Relaxed structures from a DFT study of interstitial Cu at the As core of the 30° Shockley partial in AlAs (F-43m)

They can include metastable forms and reference structures, such as a clean host or a free molecule. Learned potentials proposed many of the starting structures, and made any amorphous part.

The defect in the dipole's cell (Al288As288Cu, charge +1), relaxed in r2SCAN:
577
Lattice="21.4726 -19.6914 0.9582 20.3661 19.6914 -0.876 0 0 16.0645" pbc="T T T"
As 12.515 9.422 -0.376
Al 14.854 10.234 -0.254
Al 28.769 10.23 -0.314
As 17.219 6.144 -0.205
As 24.187 6.13 -0.176
Al 26.5 6.942 -0.232
Al 19.548 6.953 -0.173
As 19.514 9.409 -0.187
As 26.465 9.4 -0.235
Al 21.835 10.221 -0.182
As 14.877 12.695 -0.228
Al 17.21 13.511 -0.153
Al 24.144 13.49 -0.178
Al 17.298 3.692 -0.137
Al 24.261 3.673 -0.12
As 21.831 12.68 -0.146
As 17.274 15.97 -0.064
As 24.163 15.952 -0.101
Al 15.264 0.416 0.029
Al 22.073 0.399 0.027
Al 19.605 16.805 -0.042
As 13.016 -0.462 0.081
Al 26.909 -2.86 0.222
Al 13.021 -2.932 0.275
As 29.341 -6.946 0.381
As 31.692 -3.596 0.369
Al 10.741 -6.313 0.464
Al 31.671 -6.078 0.473
As 10.772 -3.89 0.467
As 8.399 -7.016 0.593
Al 6.093 -2.923 0.702
Al 34.047 -2.818 0.827
As 6.14 -0.443 0.823
Al 3.897 0.441 0.949
As 41.279 -0.423 1.064
Al 38.977 0.411 1.129
As 34.212 -0.375 1.225
As 4.218 2.885 1.198
Al 6.556 3.709 1.223
As 6.644 6.16 1.366
Al 34.545 3.748 1.476
As 34.585 6.198 1.511
Al 8.986 6.956 1.537
As 11.461 2.853 1.648
As 32.238 3.02 1.634
Al 11.348 10.274 1.608
As 9.631 -0.693 1.665
As 13.704 6.135 1.711
Al 29.955 7.004 1.657
As 29.938 9.452 1.676
Al 13.846 3.687 1.813
Al 27.726 3.68 1.827
As 20.709 6.132 1.843
As 27.664 6.142 1.769
Al 23.028 6.945 1.832
Al 16.047 6.957 1.791
As 16.021 9.414 1.767
As 22.992 9.402 1.822
Al 18.353 10.228 1.82
Al 25.307 10.21 1.782
As 25.293 12.669 1.814
As 30.081 -0.429 1.918
As 18.462 2.861 1.892
As 25.422 2.858 1.893
Al 20.784 3.677 1.903
As 18.363 12.688 1.856
Al 20.686 13.507 1.873
Al 23.053 16.8 1.936
As 23.258 -0.422 2.037
Al 11.855 0.349 2.035
Al 25.565 0.401 2.003
As 20.737 15.968 1.959
As 16.311 -0.417 2.097
Al 18.618 0.408 2.052
As 18.76 -16.817 2.209
Al 21.072 -15.985 2.17
As 21.141 -13.526 2.246
Al 21.14 -6.149 2.249
As 21.081 -3.692 2.178
Al 16.445 -2.876 2.207
Al 23.399 -2.876 2.182
Al 16.526 -12.691 2.307
Al 23.46 -12.703 2.252
As 16.531 -10.235 2.331
As 23.49 -10.244 2.281
Al 18.844 -9.422 2.284
Al 25.815 -9.427 2.324
As 18.823 -6.964 2.266
As 25.811 -6.969 2.296
Al 14.183 -6.172 2.348
As 14.143 -3.708 2.303
As 28.098 -3.687 2.271
Al 30.422 -2.829 2.306
Al 32.213 0.668 2.302
Al 28.139 -6.143 2.365
Al 9.55 -3.092 2.423
Cu 9.527 1.564 2.367
As 30.493 -10.266 2.465
Al 11.894 -9.456 2.463
As 11.88 -7.003 2.494
As 32.84 -6.942 2.513
Al 7.233 -6.224 2.614
Al 35.185 -6.155 2.728
As 7.233 -3.764 2.673
As 35.24 -3.696 2.815
Al 7.369 0.378 2.763
Al 37.593 -2.885 2.91
As 2.843 -0.424 2.973
Al 0.547 0.42 3.032
As 37.819 -0.43 3.114
Al 35.516 0.374 3.214
As 7.746 2.877 3.267
As 35.665 2.856 3.444
Al 33.432 6.994 3.54
As 10.178 6.129 3.588
As 12.516 9.427 3.641
Al 10.236 3.683 3.663
Al 31.145 3.822 3.675
As 31.103 6.256 3.662
Al 12.527 6.959 3.701
Al 28.779 10.239 3.699
As 28.889 2.858 3.824
As 17.215 6.135 3.814
As 24.193 6.134 3.838
Al 19.545 6.95 3.845
Al 26.505 6.954 3.781
As 19.516 9.408 3.83
As 26.471 9.412 3.78
Al 14.853 10.242 3.765
Al 21.838 10.223 3.835
As 14.869 12.704 3.791
Al 24.159 13.5 3.841
As 14.963 2.85 3.859
As 21.951 2.857 3.92
Al 17.299 3.68 3.888
Al 24.26 3.676 3.894
As 21.843 12.685 3.87
Al 17.203 13.513 3.867
As 24.206 15.968 3.916
As 26.69 -0.421 4.045
Al 22.099 0.402 4.034
Al 28.994 0.381 3.963
As 17.257 15.972 3.961
Al 19.586 16.804 3.979
As 19.799 -0.42 4.052
Al 15.104 0.399 4.079
As 22.223 -16.811 4.172
Al 17.599 -15.995 4.23
Al 24.547 -15.975 4.18
As 17.61 -3.698 4.211
As 24.576 -3.696 4.212
Al 19.918 -2.876 4.178
Al 26.898 -2.868 4.246
As 12.761 -0.434 4.194
As 17.668 -13.529 4.3
As 24.622 -13.519 4.265
Al 19.98 -12.705 4.262
Al 26.95 -12.702 4.329
As 20 -10.244 4.29
As 26.995 -10.24 4.346
Al 22.319 -9.425 4.286
As 15.355 -6.976 4.34
As 22.306 -6.967 4.265
Al 17.664 -6.155 4.276
Al 24.63 -6.152 4.29
Al 12.969 -2.894 4.299
As 13.069 -10.254 4.44
Al 15.375 -9.432 4.351
As 29.345 -6.943 4.398
As 31.707 -3.587 4.381
Al 29.327 -9.416 4.451
Al 10.691 -6.164 4.491
Al 31.675 -6.074 4.487
As 10.654 -3.662 4.515
As 8.393 -6.996 4.609
Al 6.158 -2.919 4.735
Al 34.085 -2.849 4.829
As 6.41 -0.448 4.856
Al 32.283 0.667 4.891
Al 4.07 0.413 4.954
As 41.213 -0.423 5.094
Al 38.915 0.413 5.165
As 4.266 2.871 5.215
As 34.423 -0.442 5.259
Al 6.596 3.696 5.357
As 6.663 6.151 5.379
Al 34.568 3.753 5.476
As 34.593 6.202 5.529
Al 8.999 6.957 5.579
Al 11.348 10.277 5.626
As 11.41 2.802 5.722
As 32.281 2.998 5.654
As 13.7 6.13 5.734
Al 29.95 7.013 5.686
As 29.936 9.458 5.696
Al 13.758 3.67 5.828
Al 27.716 3.684 5.816
As 27.659 6.145 5.782
Al 23.03 6.944 5.846
Al 16.04 6.952 5.809
As 16.021 9.411 5.781
As 22.992 9.401 5.838
Al 18.352 10.227 5.835
Al 25.307 10.209 5.799
As 25.292 12.665 5.836
As 18.472 2.861 5.911
As 25.414 2.858 5.906
Al 20.79 3.677 5.92
As 20.712 6.133 5.858
As 18.366 12.686 5.869
Al 20.688 13.507 5.885
Al 23.056 16.805 5.941
As 30.278 -0.363 5.961
Al 18.633 0.407 6.037
Al 25.532 0.401 6.034
As 20.741 15.968 5.965
As 16.335 -0.425 6.056
As 23.234 -0.425 6.065
As 18.745 -16.816 6.225
Al 21.06 -15.983 6.187
As 21.078 -3.693 6.201
Al 16.445 -2.882 6.209
Al 23.395 -2.878 6.201
As 21.137 -13.523 6.263
Al 16.532 -12.688 6.323
Al 23.455 -12.695 6.273
As 23.49 -10.237 6.297
Al 18.845 -9.421 6.304
Al 25.817 -9.419 6.343
As 18.822 -6.964 6.289
As 25.82 -6.959 6.311
Al 14.188 -6.177 6.349
Al 21.138 -6.15 6.268
As 14.145 -3.718 6.285
As 28.124 -3.666 6.283
Al 30.452 -2.793 6.318
Al 11.654 0.39 6.269
As 16.533 -10.232 6.353
Al 11.894 -9.462 6.448
As 11.885 -7.012 6.445
Al 28.15 -6.128 6.381
As 30.496 -10.265 6.483
As 32.837 -6.94 6.53
Al 7.233 -6.228 6.644
Al 9.531 -3.017 6.641
As 7.23 -3.778 6.729
Al 35.181 -6.153 6.755
As 35.227 -3.694 6.857
Al 37.577 -2.877 6.938
As 2.861 -0.418 6.928
Al 0.562 0.421 7.004
Al 7.369 0.439 6.981
As 37.768 -0.419 7.173
As 9.541 -0.607 7.254
Al 35.466 0.435 7.303
As 7.795 2.853 7.331
As 35.664 2.893 7.473
As 10.177 6.1 7.613
Al 33.426 7 7.554
Al 10.177 3.627 7.653
Al 31.122 3.758 7.666
As 31.112 6.21 7.667
Al 12.513 6.956 7.715
As 12.515 9.426 7.657
Al 28.769 10.229 7.719
As 28.855 2.883 7.83
As 17.221 6.144 7.829
Al 26.5 6.942 7.8
As 19.515 9.41 7.846
As 26.465 9.4 7.797
Al 14.854 10.236 7.78
As 14.877 12.696 7.805
Al 29.03 0.434 7.913
As 14.975 2.861 7.853
As 21.95 2.855 7.94
Al 17.297 3.691 7.898
Al 24.262 3.673 7.913
As 24.188 6.13 7.856
Al 19.548 6.954 7.86
Al 21.836 10.222 7.851
As 21.834 12.681 7.887
Al 17.21 13.512 7.88
Al 24.147 13.494 7.856
As 24.167 15.955 7.934
As 26.728 -0.412 8.032
As 17.273 15.971 7.969
Al 19.604 16.806 7.992
As 12.997 -0.459 8.147
As 19.764 -0.417 8.077
Al 15.244 0.417 8.068
Al 22.074 0.399 8.059
As 22.226 -16.811 8.178
Al 24.552 -15.979 8.188
As 17.593 -3.692 8.231
As 24.585 -3.69 8.225
Al 19.905 -2.873 8.196
Al 17.606 -15.987 8.254
As 17.67 -13.524 8.319
As 24.627 -13.521 8.273
Al 19.982 -12.703 8.281
Al 26.957 -12.708 8.346
As 20.004 -10.242 8.307
Al 22.322 -9.423 8.304
As 22.311 -6.965 8.281
Al 17.653 -6.151 8.295
Al 24.635 -6.148 8.304
Al 13.017 -2.926 8.309
Al 26.909 -2.86 8.254
As 26.995 -10.245 8.36
Al 15.364 -9.428 8.368
As 15.34 -6.969 8.36
As 29.341 -6.946 8.415
As 31.692 -3.595 8.402
As 13.05 -10.234 8.457
Al 29.327 -9.418 8.469
Al 10.743 -6.315 8.497
Al 31.671 -6.077 8.506
As 10.781 -3.9 8.502
As 8.402 -7.018 8.626
Al 6.097 -2.906 8.747
Al 34.047 -2.817 8.859
As 6.145 -0.431 8.89
Al 3.906 0.446 8.993
As 41.276 -0.423 9.099
Al 38.975 0.412 9.162
As 4.235 2.889 9.239
As 34.212 -0.375 9.257
Al 6.588 3.695 9.319
As 6.654 6.153 9.406
Al 34.544 3.749 9.508
As 34.585 6.199 9.544
Al 8.997 6.948 9.588
Al 11.347 10.275 9.642
As 11.448 2.823 9.7
As 32.238 3.021 9.666
As 13.711 6.145 9.742
Al 29.956 7.003 9.689
As 29.939 9.451 9.708
As 9.6 -0.614 9.788
Al 13.772 3.688 9.822
As 27.664 6.141 9.802
Al 16.045 6.961 9.823
As 16.024 9.418 9.799
Al 25.308 10.214 9.814
As 25.298 12.672 9.846
As 18.463 2.862 9.926
As 25.422 2.858 9.926
Al 20.783 3.677 9.936
Al 27.726 3.68 9.86
As 20.71 6.133 9.875
Al 23.029 6.946 9.864
As 22.994 9.404 9.854
Al 18.354 10.231 9.853
As 18.365 12.69 9.889
Al 20.687 13.508 9.905
As 30.081 -0.429 9.951
Al 25.565 0.402 10.035
As 20.737 15.969 9.992
Al 23.054 16.802 9.968
As 16.311 -0.416 10.128
As 23.258 -0.422 10.069
Al 11.79 0.406 10.074
Al 18.616 0.409 10.083
As 18.759 -16.817 10.24
Al 21.07 -15.984 10.202
As 21.081 -3.692 10.211
Al 16.443 -2.874 10.239
Al 23.399 -2.875 10.214
As 21.141 -13.525 10.278
Al 16.525 -12.691 10.339
Al 23.461 -12.703 10.288
As 23.489 -10.244 10.314
Al 18.844 -9.422 10.317
As 18.823 -6.965 10.299
As 25.811 -6.968 10.327
Al 21.14 -6.149 10.281
As 14.143 -3.708 10.335
As 28.098 -3.686 10.303
Al 30.422 -2.829 10.339
Al 32.213 0.669 10.334
As 16.531 -10.235 10.364
Al 25.815 -9.426 10.358
Al 14.183 -6.17 10.38
Al 28.139 -6.142 10.398
Al 9.563 -3.019 10.425
As 30.495 -10.269 10.5
Al 11.895 -9.458 10.496
As 11.883 -7.008 10.526
As 32.84 -6.941 10.545
Al 7.239 -6.212 10.645
As 7.255 -3.758 10.701
Al 35.184 -6.155 10.761
As 35.24 -3.696 10.848
Al 7.502 0.415 10.769
Al 37.592 -2.884 10.943
As 2.838 -0.424 11.006
As 37.817 -0.43 11.147
Al 0.545 0.421 11.065
Al 35.515 0.374 11.247
As 7.821 2.825 11.3
As 35.664 2.856 11.476
Al 10.187 3.605 11.63
As 10.183 6.084 11.62
Al 33.432 6.994 11.573
Al 31.145 3.822 11.708
As 31.103 6.256 11.694
Al 12.513 6.951 11.725
As 12.514 9.423 11.673
Al 28.779 10.239 11.73
As 17.216 6.136 11.845
Al 26.505 6.954 11.813
As 26.471 9.412 11.812
Al 14.85 10.239 11.796
As 14.869 12.702 11.823
As 14.95 2.86 11.867
As 28.889 2.858 11.857
Al 17.285 3.68 11.915
Al 24.26 3.676 11.926
As 24.193 6.134 11.87
Al 19.544 6.951 11.877
As 19.517 9.409 11.862
Al 21.839 10.225 11.866
As 21.845 12.687 11.901
Al 17.202 13.513 11.899
Al 24.162 13.504 11.87
As 24.215 15.972 11.945
Al 28.994 0.381 11.996
As 21.95 2.857 11.952
As 17.257 15.972 11.993
Al 19.585 16.803 12.01
As 19.8 -0.42 12.082
As 26.69 -0.421 12.078
Al 15.097 0.411 12.101
Al 22.1 0.403 12.065
As 22.22 -16.81 12.203
Al 24.546 -15.978 12.211
As 17.61 -3.697 12.243
As 24.576 -3.696 12.244
Al 19.918 -2.875 12.21
As 12.761 -0.431 12.201
Al 17.598 -15.994 12.262
As 17.667 -13.529 12.332
As 24.624 -13.52 12.297
Al 19.979 -12.705 12.294
As 20 -10.244 12.322
Al 22.319 -9.425 12.318
As 22.306 -6.966 12.298
Al 17.664 -6.155 12.309
Al 24.63 -6.151 12.321
Al 12.963 -2.889 12.327
Al 26.898 -2.867 12.278
Al 26.954 -12.701 12.361
As 26.995 -10.238 12.378
Al 15.375 -9.431 12.383
As 15.355 -6.976 12.372
As 29.345 -6.942 12.43
As 31.707 -3.587 12.414
As 13.069 -10.253 12.474
Al 29.328 -9.414 12.482
Al 10.691 -6.16 12.516
Al 31.675 -6.073 12.52
As 10.651 -3.667 12.522
As 8.395 -6.997 12.639
Al 6.168 -2.904 12.75
As 6.43 -0.434 12.844
Al 34.084 -2.849 12.862
Al 32.284 0.667 12.924
Al 4.087 0.415 12.973
As 41.211 -0.424 13.125
Al 38.914 0.414 13.197
As 4.263 2.871 13.244
As 34.423 -0.442 13.292
Al 6.605 3.683 13.292
As 6.661 6.144 13.408
Al 34.568 3.754 13.509
As 34.593 6.202 13.562
Al 8.998 6.951 13.584
As 11.403 2.798 13.727
As 32.281 2.998 13.687
Al 29.95 7.013 13.719
As 29.936 9.459 13.728
Al 11.347 10.274 13.655
Al 13.748 3.668 13.839
Al 27.717 3.684 13.849
As 13.699 6.128 13.759
As 27.659 6.145 13.815
Al 16.038 6.951 13.837
As 16.02 9.411 13.812
Al 25.307 10.208 13.83
As 18.467 2.861 13.938
As 25.414 2.858 13.938
As 20.711 6.133 13.89
Al 23.03 6.944 13.878
As 22.992 9.401 13.87
Al 18.351 10.226 13.866
As 18.366 12.686 13.9
As 25.291 12.665 13.867
Al 20.688 13.507 13.916
As 30.278 -0.363 13.994
Al 20.786 3.677 13.951
As 20.742 15.968 13.996
Al 23.058 16.804 13.966
As 16.337 -0.423 14.076
As 23.233 -0.425 14.097
Al 18.635 0.408 14.066
Al 25.531 0.402 14.066
Al 21.057 -15.983 14.217
As 21.078 -3.693 14.233
Al 16.444 -2.88 14.239
Al 23.395 -2.877 14.234
As 18.742 -16.816 14.257
As 21.136 -13.523 14.294
Al 23.455 -12.695 14.301
As 23.49 -10.236 14.329
Al 18.845 -9.421 14.336
As 18.822 -6.964 14.321
As 25.819 -6.957 14.343
Al 21.138 -6.15 14.301
As 14.143 -3.717 14.313
As 28.123 -3.665 14.315
Al 11.674 0.398 14.265
Al 16.532 -12.688 14.356
As 16.533 -10.232 14.385
Al 25.816 -9.417 14.373
Al 14.187 -6.177 14.38
Al 28.149 -6.127 14.412
Al 30.452 -2.792 14.351
As 30.496 -10.268 14.511
Al 11.893 -9.458 14.481
As 11.882 -7.007 14.476
As 32.837 -6.942 14.563
Al 9.534 -3.033 14.643
Al 7.232 -6.229 14.67
As 7.229 -3.778 14.749
Al 35.18 -6.154 14.787
As 35.227 -3.694 14.89
As 2.865 -0.418 14.946
Al 37.577 -2.877 14.97
Al 0.564 0.42 15.032
Al 7.371 0.437 14.975
As 9.555 -0.612 15.217
As 37.768 -0.419 15.206
Al 35.467 0.435 15.336
As 7.781 2.858 15.329
As 35.665 2.893 15.506
Al 10.154 3.645 15.627
As 10.172 6.109 15.634
Al 33.426 7.002 15.587
Al 31.123 3.758 15.698
As 31.112 6.211 15.7
Al 12.513 6.952 15.738
Al 29.03 0.434 15.946
As 14.97 2.857 15.875
As 28.855 2.884 15.862
As 21.949 2.855 15.971
As 19.762 -0.417 16.109
As 26.728 -0.412 16.064
As 22.222 -16.811 16.208
Al 24.545 -15.979 16.206
Al 19.905 -2.873 16.227
Al 17.606 -15.988 16.287
As 24.624 -13.521 16.302
Al 19.982 -12.703 16.313
As 20.004 -10.243 16.339
Al 22.322 -9.423 16.335
As 22.312 -6.965 16.313
Al 17.653 -6.151 16.326
Al 24.635 -6.148 16.337
As 17.593 -3.691 16.261
As 24.585 -3.69 16.258
As 17.67 -13.525 16.351
Al 26.954 -12.705 16.362
As 26.994 -10.243 16.389
Al 15.364 -9.427 16.401
As 15.339 -6.968 16.392
As 13.049 -10.232 16.49
Al 29.326 -9.418 16.494
